Compound	Case	Method	Shortest Sb–C distance around Sb (×4) [Å]	Sb–C stretching force constant for the 4 nearest C neighbors [eV/Å²]
beta-SiC	Sb on the Si site (SbSi), charge state +1	r2SCAN	2.06	13.4